First-principles data

- HfPtNiZn in #119: r2SCAN meta-GGA atomic volume 15 Å³/atom
- LiTlZnSe2 in #156, Sb-for-Se substitution (next to 1 Li and 3 Zn), 1 in 12: r²SCAN+rVV10 (remark: doubtful: the moment doesn't fit the electron count, so bands are partly filled on this k-mesh) total magnetic moment per cell 0.562 μB, largest single-site spin moment (m_max) 0.118 μB
- Ca6HfSe8 in Fm-3m: GGA-PBEsol atomic volume 26 Å³/atom
- Ti3Co in Imm2: SevenNet-0 (machine-learned potential) (remark: doubtful: it relaxed to a cell whose proportions differ from the given one's by over 8%) heat of formation -0.2 eV/atom